Simulation summary

Calculations on a (010)-oriented surface of Zr2ZnAl [Amm2, #38] (thickness t = 5.0 Å) with HSE12s yield a D(E) averaged from about 0.2 eV below to about 0.2 eV above E_F of 0.914 states/eV per atom.

Calculations on a (101)-oriented surface of Zr4In2N [I41/amd, #141] (thickness t = 8.7 Å) with HSE06 yield a D(E) averaged from about 0.2 eV below to about 0.2 eV above E_F of 0.624 states/eV per atom.

Calculations on a (110)-oriented surface of Ti4FeZn [P4/mmm, #123] (thickness t = 8.3 Å) with LDA yield a D(E) averaged from about 0.2 eV below to about 0.2 eV above E_F of 1.131 states/eV per atom, an electron spin polarization in an energy window around E_F of 11.00 % and a largest atomic spin magnetic moment of 0.352 Bohr magnetons.

With r²SCAN, we obtain for a (110)-oriented surface of TiCoAl [Cmcm, #63] (thickness t = 10.9 Å) a D(E) averaged from about 0.2 eV below to about 0.2 eV above E_F of 0.838 states/eV per atom.